KVHBP2O9 (space group P-1) was studied in r2SCAN+U, where its second-order elastic constant C45 equals -2.9 GPa, its second-order elastic constant C46 equals -4.9 GPa and its second-order elastic constant C56 equals -7.6 GPa.
SnGaON (space group No. 29) was studied in r2SCAN+rVV10, where its second-order elastic constant C44 equals 17.6 GPa, its second-order elastic constant C55 equals 56.3 GPa and its second-order elastic constant C66 equals 8.3 GPa.
Within r²SCAN, CrCaGe₃ (space group No. 194) is found to have a second-order elastic constant C11 of 151 GPa, a second-order elastic constant C12 of 62.4 GPa, a second-order elastic constant C13 of 32.0 GPa, a second-order elastic constant C33 of 105 GPa and a second-order elastic constant C44 of 55.1 GPa.
MnMo₃Zr₂ (space group No. 166) was studied in r²SCAN, where its second-order elastic constant C11 equals 286 GPa, its second-order elastic constant C12 equals 157 GPa, its second-order elastic constant C13 equals 104 GPa, its second-order elastic constant C33 equals 234 GPa, its second-order elastic constant C44 equals 59.7 GPa and its second-order elastic constant C14 equals 4.7 GPa.
GaLa₅Te₈ (space group No. 82) was studied in r2SCAN+rVV10, where its second-order elastic constant C11 equals 97.2 GPa, its second-order elastic constant C12 equals 24.1 GPa, its second-order elastic constant C13 equals 27.4 GPa, its second-order elastic constant C33 equals 101 GPa, its second-order elastic constant C44 equals 19.9 GPa and its second-order elastic constant C66 equals 20.5 GPa.
MnTi₃B₄ (space group No. 47) was studied in r²SCAN, where its second-order elastic constant C44 equals 136 GPa, its second-order elastic constant C55 equals 161 GPa and its second-order elastic constant C66 equals 231 GPa.
Within r²SCAN, Ra₂B₂O₅ (space group No. 2) is found to have a second-order elastic constant C24 of -3.8 GPa, a second-order elastic constant C25 of -1.0 GPa, a second-order elastic constant C26 of 14.5 GPa, a second-order elastic constant C34 of -25.2 GPa, a second-order elastic constant C35 of 5.7 GPa and a second-order elastic constant C36 of 5.1 GPa.
Al₃Fe₄Nb (space group No. 123) was studied in r²SCAN, where its second-order elastic constant C11 equals 282 GPa, its second-order elastic constant C12 equals 18.9 GPa, its second-order elastic constant C13 equals 93.6 GPa, its second-order elastic constant C33 equals 226 GPa, its second-order elastic constant C44 equals 105 GPa and its second-order elastic constant C66 equals 18.6 GPa.